Formula, Space group, System, Theory, Remark, Result
glassy Hf2Si2O5N2, -, "one Ar atom, lowest-energy interstitial site of one cell, centre 2.61 Å from the nearest pristine host atom, shortest contact with the host Ar···O 2.81 Å", PBE0-D3(BJ) on r²SCAN+rVV10 geometries, not checked against measurements; a learned potential made the glass, "solution energy (from the free gas, negative if bound) 0.22 eV"
added Co atom in a-HfAl2O5, -, "defect charge +1, E_F at mid-gap, mean over cells (lowest-energy site in each)", r²SCAN+rVV10 on r²SCAN geometries, not checked against measurements; a learned potential made the glass, solution energy (against bulk Co) 0.79 eV; solution energy (against a free Co atom) -4.10 eV
hafnium diboride (HfB2), P6/mmm, "Nb-on-Hf substitution (Nb_{Hf}), rich limits from the elemental reference phases or the onset of spontaneous vacancy formation, neglecting secondary compound phases", RPBE on r²SCAN geometries, not checked against measurements; may not be converged with the cell's size, "solution energy (Hf-rich, Nb from bulk Nb) 0.76 eV; solution energy (B-rich, Nb from bulk Nb) -2.17 eV"
VN, P-6m2, interstitial Mg, optB86b-vdW on r²SCAN geometries, not checked against measurements; a structure wasn't relaxed in its final electronic state, solution energy (against bulk Mg) 10.06 eV